Computed values

Formula	Space group	System	Functional	Result
La6BiSe3S2	C2/m	-	r²SCAN+rVV10	imaginary part of the dielectric constant due to interband transitions at 3 eV 4.0; imaginary part of the dielectric constant due to interband transitions at 5 eV 7.0
KLiHfCl6	P-31c	-	r²SCAN+rVV10	energy above the hull (EAH) 18 meV per atom; cohesive energy E_c 4.13 eV atom⁻¹; density 2.97 g/cc; ΔE_f with SOC -2.233 eV atom⁻¹
C8H8B2F4	P21/c	-	r²SCAN+rVV10	effective mass of electrons 2.90 mₑ
C22H28CoN2O10	P-1	-	r²SCAN+rVV10	effective mass of electrons 8.20 mₑ
CsK2TcO4	I-42m	-	HSE06	calculated band gap 2.6 eV
ScV6Sn6	P6/mmm	-	r2SCAN	V–V nearest-neighbor distance 2.72 Å; distance between the nearest vanadium and tin atoms 2.77 Å; distance between the nearest scandium and tin atoms 2.94 Å
Mo3PdPtN	P213	-	r2SCAN	reflectivity at 450 nm 64 %; reflectivity at 550 nm 65 %; reflectivity at 633 nm 65 %; reflectivity at 650 nm 65 %
Ge2As2O7	P-1	-	r2SCAN	hole mass m_h at 5° off the b-axis 21 mₑ; effective mass of holes at 4° to the c-axis 42 mₑ
LiAc2FeO6	Fm-3m	-	r²SCAN+U	ΔH_f -2.8 eV atom⁻¹
MgPd2In4	R-3m	-	r2SCAN	worst-axis ρ_0λ 19.7 ×10⁻¹⁶ Ω m²
Cs3AcU2Se6	C2/m	-	r²SCAN+rVV10 shifted to the HSE06 gap	calculated excess of the optical onset over the energy gap 0.01 eV; direct absorption edge (α = 10 μm⁻¹) 1.49 eV; direct contribution to the absorption coefficient at 589 nm 6.1 per μm; ideal solar cell efficiency for a 0.5 μm thick absorber with direct absorption only 32.0 %
Ba4Ir3Ag	Pm	-	r2SCAN	Re(ε) at 633 nm 5.7; imaginary relative permittivity (2nk) at 633 nm 15
Ba3In2Al2	C2/m	-	r2SCAN	per-atom electron population of the occupied Ba(5p) states 6.0; occupied Ba 5p band centre relative to E_F -14.05 eV; per-atom electron population of the occupied In(5s) states 1.5; occupied In 5s band centre relative to E_F -5.07 eV; per-atom electron population of the occupied In(5p) states 2.7; occupied In 5p band centre relative to E_F -1.20 eV
MgAuAs	F-43m	-	r2SCAN	L* 66; color coordinate a* 0.00; color parameter b* -3; C*_ab 3
CuMo3O10·H2O	Pnma	-	r²SCAN+U	principal component of the electric field gradient at the copper site 24.8 ×10²¹ V/m²; electric field gradient asymmetry η at the copper nucleus 0.13; abs(C_Q) for Cu 132 MHz; highest NQR transition frequency for Cu 66.2 MHz; principal component of the electric field gradient at the hydrogen site 3.75 ×10²¹ V/m²; electric field gradient asymmetry η at the hydrogen nucleus 0.12
CsBr2Cl6	C2/c	-	r²SCAN+rVV10	average atomic basin volume of cesium from Bader analysis 38.0 Å³; average atomic basin volume of bromine from Bader analysis 31.9 Å³; average atomic basin volume of chlorine from Bader analysis 28.6 Å³
ZrNiZnAl	F-43m	-	r2SCAN	average atomic basin volume of zirconium from Bader analysis 13.9 Å³; average atomic basin volume of nickel from Bader analysis 17.9 Å³; average atomic basin volume of zinc from Bader analysis 17.0 Å³; average atomic basin volume of aluminum from Bader analysis 11.3 Å³
SrAgHg2F8	I-4m2	-	r2SCAN	conduction-band effective mass parallel to the ab plane 11 mₑ
La2Fe2O3S2	I4/mmm	-	r²SCAN shifted to the HSE06 gap	ordinary index n_o at 589 nm (E ⊥ c) 2.43; n_c(589 nm) 2.23
Nb2Ru3Ir3	Pmmm	99Ru Mössbauer parameters	r2SCAN	average isomer shift relative to Ru metal -0.05 mm/s
Zn2CrSbO6	P21/m	-	r²SCAN+U	band gap pressure coefficient 17.3 meV/GPa; calculated ∂E_g/∂(ln V) -3.48 eV; calculated a_V (lowest direct gap) -2.79 eV; normalized volume derivative of the magnetic moment, (V/M)(dM/dV) 0.15; bulk modulus (K) 202 GPa
Ti4Sn2N	I4/mmm	-	r2SCAN	bulk modulus B_0 124 GPa
Pd4Ga3Si	R3	-	r2SCAN	per-atom electron population of the occupied Pd(4d) states 9.3; occupied Pd 4d band centre relative to E_F -4.13 eV; per-atom electron population of the occupied Ga(4s) states 1.1; occupied Ga 4s band centre relative to E_F -7.29 eV; per-atom electron population of the occupied Ga(4p) states 2.1; occupied Ga 4p band centre relative to E_F -4.55 eV
La3InSe2	Immm	-	r²SCAN+rVV10	absorption cross section per particle volume (C_abs/V) for a small sphere immersed in water, 400 to 700 nm 25 μm²/μm³; absorption cross section per particle volume (C_abs/V) for a small sphere immersed in water, 700 to 1350 nm 8.9 μm²/μm³
SrLaTe2	P-3m1	-	r²SCAN+rVV10	imaginary part of the dielectric constant due to interband transitions at 3 eV 1.7; imaginary part of the dielectric constant due to interband transitions at 5 eV 9.1
ScZrCoCu	F-43m	-	r²SCAN + spin-orbit coupling	net spin magnetization 0.07 T
Ta3MnAl2C	Fd-3m	-	r2SCAN	Fermi-level DOS projected onto Ta 5d orbitals (per eV per Ta atom) 0.37; Fermi-level DOS projected onto Mn 3d orbitals (per eV per Mn atom) 0.51; Fermi-level DOS projected onto Al 3p orbitals (per eV per Al atom) 0.071; Fermi-level DOS projected onto C 2p orbitals (per eV per C atom) 0.056
HfPd5	Cmmm	-	r2SCAN	unscreened Drude plasma frequency ħω_p 4.31 eV; minimum Drude plasma frequency over polarization directions 3.94 eV; ħω of the lowest plasmon 9.24 eV; solar absorptance of an opaque sample 42 %; daylight transmittance of a 10 nm film 17 %; bandwidth of hyperbolic dispersion 0.00 eV
La2PdZn3	Pmm2	-	r2SCAN	reflectivity at 450 nm 51 %; reflectivity at 550 nm 60 %; reflectivity at 633 nm 66 %; reflectivity at 650 nm 68 %
BaLa2MnSe5	I4/mcm	-	r²SCAN+rVV10	largest sphere-integrated spin magnetic moment 4.09 μ_B
La4CeTh3N8	R-3m	-	r2SCAN	total DOS at the Fermi energy calculated with SOC 0.40 per eV per atom
MgNiSn3	Cmmm	-	r2SCAN	per-atom electron population of the occupied Ni(3d) states 9.0; occupied Ni 3d band centre relative to E_F -2.21 eV; per-atom electron population of the occupied Sn(5s) states 1.5; occupied Sn 5s band centre relative to E_F -7.71 eV; per-atom electron population of the occupied Sn(5p) states 2.9; occupied Sn 5p band centre relative to E_F -3.38 eV